HSE12+SOC run on KAgZrF₆ (P312) finished: elastic constant C33 = 18.65 GPa, elastic constant C44 = 9.36 GPa, ν (Hill average) = 0.322, aggregate compressional wave velocity V_P = 3.064 km s⁻¹, aggregate shear-wave velocity V_S = 1.571 km s⁻¹, Θ_D (elastic) = 195.8 K
PBEsol run on ZrGaAl₂ (I4/mmm) finished: a = 3.894 Å, c-axis length = 9.081 Å, calculated density = 5.184 g/cm^3, mean nearest-neighbor separation = 2.753 Å
PET-OMAD-S (machine-learned potential) run on Ga₄PAs₂Sb (R3m) finished: elastic constant C44 = 31.25 GPa, ν (Hill average) = 0.261, empirical-model Hv = 5.316 GPa, aggregate compressional wave velocity V_P = 4.592 km s⁻¹, aggregate shear-wave velocity V_S = 2.612 km s⁻¹, Θ_D (elastic) = 302.3 K
r²SCAN run on La₂PdCuGe₂ (P-6m2), under uniaxial strain of +2.4% in the [1-100] direction finished: D(E) averaged from about 0.2 eV below to about 0.2 eV above E_F = 0.555 states/eV per atom, strain energy E_s = 4.567 meV/atom, uniaxial stress (tension positive) = 2.529 GPa
HSE06 run on TiPdAl (P6₃/mmc) finished: ΔE_f = -0.8 eV/atom
MACE-MPA-0+D3(BJ) (machine-learned potential) run on Ga₆Se₅S (P3m1), at 3 GPa (remark: without LO-TO splitting) finished: highest phonon wavenumber at q = 0 (without LO–TO splitting) = 325 cm^-1
PBEsol run on CaCu₂SiS₄ (I-42m) finished: directionally averaged hole effective mass (harmonic mean) = 0.749 m₀, VRH shear modulus G = 16.13 GPa, Hill-averaged Young's modulus = 44.90 GPa, elastic constant C11 = 113.6 GPa, elastic constant C12 = 79.35 GPa
HSE06 run on Pd4AuCu (P4/mmm) finished: calculated band gap = 0.0 eV
AM05 run on NbMoN2 (Pnnm) finished: D(E) averaged from about 0.2 eV below to about 0.2 eV above E_F = 0.440 states/eV per atom
BEEF-vdW run on TaCoGe (P4/nmm) finished: mean atomic volume = 14 Å³/atom
PBEsol run on L12 Mg₃In finished: D(E) averaged from about 0.2 eV below to about 0.2 eV above E_F = 0.400 states/eV per atom, avg. Fermi velocity v_F = 10.60 10⁵ m/s, Drude ħω_p (rms average over x, y and z) = 7.953 eV, bulk resistivity × MFP, directional mean = 9.170 10⁻¹⁶ Ω m²
GFN1-xTB (tight binding) run on Ga₃AlPAs₃ (P3m1), (0001) in-plane biaxial strain of +2% finished: lowest q = 0 optical phonon frequency ν_opt (minus sign if imaginary) = 43.18 cm^-1